Calculated properties

At the r²SCAN level, Ni2Dy2As (space group P6_3/mmc) shows a formation energy from the elements of -0.88 eV atom⁻¹.
According to r2SCAN+rVV10, NH4SbS2 (space group C2/c) has a formation energy from the elements of -0.38 eV atom⁻¹.
At the HSE06 level, ScOCl (space group P4/nmm) shows a calculated smallest direct gap of 5.86 eV.
According to r2SCAN+rVV10, Ba2NCl (space group R-3m) (remark: without LO-TO splitting) has a highest Γ-point phonon frequency of 369 cm-1.
At the HSE06 level, Na6MgCH4I8 (space group Imm2) shows a calculated band gap E_g of 3.40 eV.
According to r2SCAN+rVV10, Bi2Au3K3 (space group R-3m) has a V/N of 30.0 Å³/atom.
At the r2SCAN+rVV10 level, Bi3Pd2Sc3 (space group P3m1) shows a magnetic moment per atom of 0.00 μB per atom.
According to PBEsol, rock-salt SnAs (space group Fm-3m) has an Allen–Dynes logarithmic average frequency of 13.8 meV, a London penetration depth λ_L in the clean limit of 27 nm, a coherence length ξ of the defect-free superconductor of 1931 nm, a λ⟨ω²⟩ of 104 meV² and a thermodynamic critical field μ₀H_c(T = 0 K) of 5 mT.
According to r²SCAN, Zn2BaLi7 (space group R3m) has a formation energy from the elements of -0.03 eV atom⁻¹.
At the DD-r2SCANH with spin-orbit coupling level, Lu2CBr2 (space group R-3m) shows a DD-r2SCANH minimum direct gap minus fundamental gap of 0.23 eV.
According to HSE06, AuAsTe (space group Pca2_1) has a calculated band gap E_g of 0.82 eV.
At the r²SCAN level, GaSr6Ge (space group Amm2) shows a formation energy from the elements of -0.30 eV atom⁻¹.
At the HSE06 level, KSb(BF4)F3 (space group R3m) shows a calculated band gap E_g of 6.93 eV.
At the a learned potential, at 300 K with vibrations, on a structure that the potential relaxed and DFT didn't level, Bi3CoZr5 (space group P6_3/mcm) shows a mean atomic volume at T = 300 K from a machine-learned force field with lattice vibrations of 21.45 Å³/atom.
At the HSE06 level, Ga3SbTe2 (space group P3m1) shows a calculated smallest direct gap of 0.66 eV.
According to HSE06, WTiNa2O6 (space group R3) has a static dielectric constant of 59.8.